Calculated properties

Formula & System & Theory & Remark & per-cell infrared absorption intensity summed over x and y in the surface plane [km/mol] \\
\hline
α-cristobalite SiO2(101) surface with 4.9 single silanol groups per nm² & band of the Hf-Cl stretch of Cl bonded to Hf (one mode per cell) at the reacting site after the step Hf-O-H* + HfCl4 → Hf-O-HfCl3* + HCl (earlier: HfCl4 binds at O-H and loses Cl as HCl, then H2O replaces the grafted group's Cl with OH, releasing HCl (three times)), 1.6 nm² surface cell & DFT-PBEsol & not checked against measurements; the product may have lower forms; less sure, as it couples to atoms that were held; rough, from few k-points & 85 \\